DFT results

| Formula | Symmetry | Theory | Result |
|---|---|---|---|
| Zr2MoAu | P4/mmm | r²SCAN | shear modulus G 40.8 GPa; Young's modulus E 112 GPa; lateral contraction ratio ν 0.37; mass density 10.3 g cm⁻³; incompressibility K 147 GPa; universal anisotropy 0.33 |
| NbIrZn2 | F-43m | r²SCAN | computed minimum direct band gap 1.20 eV; computed band gap including spin-orbit coupling 0.27 eV |
| double perovskite Sr2YMoO6 | - | r²SCAN+U | formation enthalpy -3.08 eV/atom |
| Fr2NiCl5 | P4/mmm | HSE | computed VBM–CBM gap 1.72 eV |
| C8H7NS | P21 | r²SCAN+rVV10 | computed VBM–CBM gap 3.63 eV |
| Mg3VO4 | Cmmm | GW (G₀W₀@r²SCAN) | computed VBM–CBM gap 3.41 eV |
| Co2P5O15 | P2/c | r²SCAN+U | net magnetization 0.00 Bohr magnetons per atom |
| Pd2SnO6 | C2/m | r²SCAN+rVV10 | formation enthalpy -0.89 eV/atom |